{"compound": "Li2SnSe3", "space_group": "C2/m", "measured": "Li2SnSe3 (monoclinic): density = 4.078 g/cm³ (single crystal, calculated from X-ray cell)", "method": "r²SCAN", "calculated density [g/cm³]": 4.79, "E_hull (compound itself excluded from the hull) [meV per atom]": 32, "energy of cohesion [eV atom⁻¹]": 3.26}